DFT results

formula	system	functional	remark	result
Fe interstitial embedded within the layer of free-standing monolayer InSe	-	HSE	its charges may be different centres; such values missed their lab check	trap level Et − Ev (2+/+) -0.03 eV; trap depth Ec − Et (2+/+) 2.30 eV; charge-state transition energy E(+2/+1) on the absolute vacuum scale -6.46 eV
CH2CHCH2 adsorbed on Al/Cu-terminated θ-CuAl2(101)	-	optB88-vdW//rev-vdW-DF2	the same calculation in rev-vdW-DF2 missed its lab check; the surface itself rearranges	formation energy referenced to gas-phase CH4 and H2 2.60 eV
InP (indium monophosphide)	diffusion of the S_P-V_P complex, path: the lowest for long-range travel, charge +2	HSE	the pair may not be bound	Em 2.37 eV
a free-standing (100) film of 6 cation layers cut from non-polar orthorhombic (Pbcn) Hf0.5Zr0.5O2	indexed on a 4.9 × 5.7 × 5.2 Å cell, Hf and Zr in alternate planes, with 1 H2O taken up on each face per 30 Å² cell	one-shot HSE06 on r2SCAN+rVV10 orbitals and geometries	the same calculation in r2SCAN+rVV10 missed its lab check; the bare film is only metastable	adsorption energy per H2O relative to the bare film (negative if favorable) -1.791 eV
bixbyite yttrium(III) oxide	Ge-on-Y substitution, Y site, CN = 6 (O), d_avg = 2.28 Å, M = 0 μB (q = +1), 1 μB (q = 0)	HSE	one charge is never the lowest (negative U); the host also self-traps holes; such energies were too low in their lab check	vertical emission energy for radiative capture of a hole by the defect in charge state 0 1.79 eV
Si vacancy near the interface of a HfO2/SiO2 stack on Si(001)	interface 1: upper (001) face of Si next to SiO2, distance into Si: 3.0 Å, site coordination: 4 Si	TASK	one site in one model; a nearby site is lower; a lower state of another sort isn't counted; not converged with the cell's size; the same calculation in HSE06 missed its lab check	spacing of the (q/q−1) and (q+1/q) charge transition levels, U_eff = ε(q/q−1) − ε(q+1/q), at q = 0 0.70 eV; spacing of the (q/q−1) and (q+1/q) charge transition levels, U_eff = ε(q/q−1) − ε(q+1/q), at q = -1 0.13 eV
amorphous HfO2 on amorphous SiO2	Hf atom (bonded to 5 O at 1.95 to 2.12 Å; 4.5 Å from the defect's centre; 1.3 Å into the amorphous HfO2 from the interface) at an O vacancy with added H (charge +3; 0.9 Å into the amorphous HfO2 from the interface) in a stack	HSE06 ΔSCF	atoms' shifts narrowly missed their lab check; one small model of the interface; includes a wider rearrangement of the stack; atoms move off their sites; the passivant doesn't stay bonded at the defect; the frozen core made Hf's shifts 21% too large in test molecules	Hf 4f binding energy shift with respect to the same atom without the defect 1.21 eV
amorphous In-Ga-O with In:Ga = 1:5	O atom (neighbours Ga at 1.85 Å (which has 5 O), Ga at 1.86 Å (3 O), Ga at 1.88 Å (5 O); 2.91 Å from the defect) at interstitial H (charge -1; as H on metal; nearest metals Ga at 1.5 Å, Ga at 2.2 Å, Ga at 2.6 Å, Ga at 3.2 Å and Ga at 3.3 Å)	HSE06 ΔSCF on r2SCAN geometries	not checked against measurements; a learned potential made the glass; usually not the lowest form at this charge; without the cell's charged background, about 0.2 eV higher per unit of positive charge	XPS chemical shift ΔEb of the O 1s level relative to its mean in the defect-free film 0.08 eV